Computed values

Compound	Symmetry	Case	Method	Remark	Result
hexagonal lithium peroxide	-	bismuth dopant on a lithium site (BiLi) (site 2 of 2), 1 out of 16	PBEsol+SOC	doubtful: the moment doesn't fit the electron count, so bands are partly filled on this k-mesh	net spin magnetisation per cell 0.911 Bohr magnetons; maximum local spin moment 0.427 Bohr magnetons; largest single-atom μ_orb (magnitude) 0.017 Bohr magnetons
4H-zinc sulfide	P6_3mc	cobalt dopant on a zinc site (CoZn) (site 2 of 2), 1 out of 16	TASK	-	net spin magnetisation per cell 3 Bohr magnetons; maximum local spin moment 2.500 Bohr magnetons
aluminum niobate (AlNbO4)	P2/c	zinc dopant on an aluminum site (ZnAl), 1 out of 8	r²SCAN+rVV10	-	net spin magnetisation per cell 0.995 Bohr magnetons; maximum local spin moment 0.079 Bohr magnetons
8H-silicon carbide	-	cadmium dopant on a silicon site (CdSi) (site 3 of 4), 3.12% Cd-doped	r²SCAN	doubtful: the moment doesn't fit the electron count, so bands are partly filled on this k-mesh	net spin magnetisation per cell 0.875 Bohr magnetons; maximum local spin moment 0.131 Bohr magnetons
lithium orthoniobate (Li3NbO4)	P2/c	lead dopant on a lithium site (PbLi) (site 2 of 3), 1 out of 12	GGA-PBEsol	-	net spin magnetisation per cell 1 Bohr magnetons; maximum local spin moment 0.424 Bohr magnetons
YTiSi2O7	C2	hydrogen dopant on an oxygen site (HO) (site 2 of 4), 7.14% H-doped	GGA-PBEsol	-	net spin magnetisation per cell 3 Bohr magnetons; maximum local spin moment 1.026 Bohr magnetons
Sb4S3SeTe2	R3m	iodine dopant on a sulfur site (IS) (site 2 of 3), 16.7% I-doped	DFT-LDA	doubtful	net spin magnetisation per cell 0.365 Bohr magnetons; maximum local spin moment 0.104 Bohr magnetons
BaCuP2O7	P-1	Lu substituting for Ba, 1 in 4	r²SCAN+D4	-	net spin magnetisation per cell 3 Bohr magnetons; maximum local spin moment 0.651 Bohr magnetons
chalcopyrite silver aluminum selenide	-	iron dopant on an aluminum site (FeAl), 1 out of 8	GGA-PBEsol	-	net spin magnetisation per cell 5 Bohr magnetons; maximum local spin moment 3.413 Bohr magnetons
Mg2CdHgSe4	I-42m	gold dopant on a mercury site (AuHg), 1 out of 4	r²SCAN0	doubtful	net spin magnetisation per cell 1 Bohr magnetons
Ta2MoVS8	Pmm2	Cl substituting for S (next to 2 Ta and 1 V), 6.25% Cl	HSE12s	doubtful: the cells may be in different spin or electronic states, so their differences needn't come from the stated change	net spin magnetisation per cell 3.914 Bohr magnetons
PtTeCl2	P2_1/m	oxygen dopant on a chlorine site (OCl) (1-fold site), 1 out of 16	MS-B86bl	-	net spin magnetisation per cell 1 Bohr magnetons; maximum local spin moment 0.261 Bohr magnetons
VPt2SSe5	-	neutral missing platinum atom (Va_Pt) (next to 6 Se) in a sheet, 27-atom simulation cell	r²SCAN	-	net spin magnetisation per cell 3 Bohr magnetons; maximum local spin moment 1.469 Bohr magnetons
RuGaF6	R-3	neutral missing fluorine atom (VF), 32-atom simulation cell	r²SCAN+rVV10	-	net spin magnetisation per cell 5 Bohr magnetons; maximum local spin moment 1.462 Bohr magnetons
CaCrF5	C2/m	nickel dopant on a chromium site (NiCr) (site 1 of 2), 1 out of 4	TASK	doubtful	net spin magnetisation per cell 0.237 Bohr magnetons; maximum local spin moment 2.908 Bohr magnetons
lanthanum phosphate (LaPO4)	P6_222	germanium dopant on a phosphorus site (GeP), 1 out of 6	GGA-PBEsol	-	net spin magnetisation per cell 0.980 Bohr magnetons; maximum local spin moment 0.106 Bohr magnetons